DFT results

Within ωB97M-V/SMD//B3LYP-D4, the aqueous oxidation of the Si-B bond of SiH2(OH)-BH3⁻ (a cluster model of boron-doped silicon) by H2SO5 (3 further explicit waters, etchant at 1 mol/L, its parts already together, multistep oxidation) (remark: this method missed its lab check) is found to have an electronic energy of INT3 (adduct) relative to the separated reactants of -66.9 kJ mol⁻¹ and an electronic energy change from the isolated reactants to the product complex of -560.4 kJ mol⁻¹.